Computed values

Compound, Space group, System, Functional, V/N [A^3/atom]
SrCeO3 (strontium cerium oxide), P3m1, -3% (0001) biaxial strain, SevenNet-0 (machine-learned potential), 15